DFT results

DFT-PBEsol gives OsSb31Sc32 in Im-3m a formation enthalpy of -0.65 eV atom⁻¹.
DFT (r2SCAN) gives CuRhZr in Pnma a formation enthalpy of -0.53 eV atom⁻¹.
r2SCAN+rVV10 predicts that BiS3Sm in Pnma has a formation enthalpy of -1.44 eV atom⁻¹.
r2SCAN+rVV10 predicts that Ga2SbTe3 in Immm has a formation enthalpy of -0.15 eV atom⁻¹.
DFT (r2SCAN) gives Pt2Rh in Immm a formation enthalpy of -0.03 eV atom⁻¹.
DFT (r2SCAN) gives Sc3MgC4 in Immm a formation enthalpy of -0.01 eV atom⁻¹.
DFT (r2SCAN) gives Cu3Sr2 in Cmcm a formation enthalpy of -0.03 eV atom⁻¹.
r2SCAN+U predicts that Mg7MnMo16O32 in I-42m has a formation enthalpy of -2.22 eV atom⁻¹.
DFT-PBEsol gives Al16Hf6Os7 in Fm-3m a formation enthalpy of -0.51 eV atom⁻¹.
DFT (r2SCAN) predicts that ordered W0.5Mo0.5C in Pmm2 has a formation enthalpy of -0.17 eV atom⁻¹.
r2SCAN+rVV10 predicts that CuPt2Se4 in P2/m has a formation enthalpy of -0.37 eV atom⁻¹.
DFT (r2SCAN) gives AlFe7 in P4/mmm a formation enthalpy of -0.04 eV atom⁻¹.